DFT results

TM gives Pd substituting for Ni in O1-NiO2 (P-3m1) (1 in 18) (remark: doubtful: it includes the strain energy of another functional's geometry) a substitution energy of 1.3 eV.